DFT results

TiS5 in Cmcm by r2SCAN+D4 -> magnetization M 0.00 Bohr magnetons per atom
rhombohedral Mg2BiN in R-3m, No. 166 by r2SCAN+rVV10 -> magnetization M 0.00 Bohr magnetons per atom
MoBr2Cl in Pmmn by r2SCAN+U+rVV10 -> magnetization M 0.00 Bohr magnetons per atom
Rb3KO2 in C2/m by r2SCAN meta-GGA -> magnetization M 0.00 Bohr magnetons per atom
tetragonal ordered CdTe0.8S0.2 in I-4, No. 82 by r2SCAN+rVV10 -> magnetization M 0.00 Bohr magnetons per atom
tetragonal Li8BaPd4 in I4/mmm, No. 139 by r2SCAN meta-GGA -> magnetization M 0.00 Bohr magnetons per atom
monoclinic Pb7CdGa16Te16Se16 in C2, No. 5 by DFT (PBEsol) -> magnetization M 0.00 Bohr magnetons per atom
trigonal RbAg2SbS4 in P3221, No. 154 by r2SCAN+rVV10 -> magnetization M 0.00 Bohr magnetons per atom
tetragonal YPd2Zn9 in I41/amd, No. 141 by r2SCAN meta-GGA -> magnetization M 0.00 Bohr magnetons per atom
hexagonal RbMgF3 by r2SCAN+rVV10 -> magnetization M 0.00 Bohr magnetons per atom
orthorhombic V2SiO4 in Pnma, No. 62 by r2SCAN+U (remark: the magnetic order is undecided) -> magnetization M 0.00 Bohr magnetons per atom
rhombohedral La2MgNi9 in R3m, No. 160 by r2SCAN meta-GGA (remark: the magnetic order is undecided) -> magnetization M 0.17 Bohr magnetons per atom
NdCo2Ga3 in Cmcm by r2SCAN meta-GGA (remark: 4f moments left out) -> magnetization M 0.00 Bohr magnetons per atom
monoclinic CsNi(SCN)3 in P21/c, No. 14 by r2SCAN+rVV10 -> magnetization M 0.00 Bohr magnetons per atom
CuCdGaS3 in C2221 by HSE06+D3 -> magnetization M 0.00 Bohr magnetons per atom
orthorhombic Y2IrSi in Amm2, No. 38 by r2SCAN meta-GGA -> magnetization M 0.00 Bohr magnetons per atom